| Compound | Space group | System | Functional | Mean atomic volume [Å³ per atom] |
|---|---|---|---|---|
| Nb2MgPbSr2O9 | P-3m1 | at p = 20 GPa | DFT (PBE) | 11.8 |
| Na2In2S3 | C2/m | - | PET-MAD-S 1.6 (machine-learned potential) | 24.6 |